Calculated properties

1. AlAsIn4P4 (space group R3m), +2% biaxial strain in the (11-20) plane, other dimensions held: HSE06 nearest-neighbor distance averaged over all atoms 2.534 Å, shortest In–neighbor distance in the first coordination shell 2.568 Å, maximum first-shell bond length around indium 2.676 Å
2. Al2Ga3P2Sb3 (space group I-4m2), +1.5% shear strain between [110] and [001]: HSE06 nearest-neighbor distance averaged over all atoms 2.503 Å, shortest Al–neighbor distance in the first coordination shell 2.429 Å, maximum first-shell bond length around aluminum 2.630 Å
3. InGa2N2Sb (space group P3m1), on the lattice of InAl2N2Sb: r²SCAN+rVV10 nearest-neighbor distance averaged over all atoms 2.103 Å, mean distance between the Ga site and its first-shell neighbors 1.973 Å
4. Cr3Al2B2 (space group Cmmm), +2% biaxial strain in the (001) plane, other dimensions held: r2SCAN (remark: not the ground state) nearest-neighbor distance averaged over all atoms 2.166 Å, shortest Al–neighbor distance in the first coordination shell 2.291 Å, maximum first-shell bond length around aluminum 2.291 Å